At the rev-vdW-DF2//r²SCAN+rVV10 level, the reaction O-WCl4* + H2O + H2O → O-WCl3(OH)* + HCl + H2O (co-reactant's ligand exchange; following O-H* + WCl5 → O-WCl4* + HCl; the grafted W is bonded to one O and one OH of the surface) on α-cristobalite SiO2(101) surface with a single-silanol density of 4.9 nm⁻² (slab model with a 1.63 nm² lateral cell) (remark: not checked against measurements) shows an E_coads of both molecules before reaction, negative = bound of -1.96 eV, a net reaction energy including product desorption, from separated reactants to separated products of 0.12 eV, a best-site reaction energy including product desorption, from separated reactants to separated products (best of the sites found) of -0.09 eV, a reaction energy from separated reactants to adsorbed products, before desorption of -0.70 eV and an E_des (both gaseous products together) of 0.81 eV.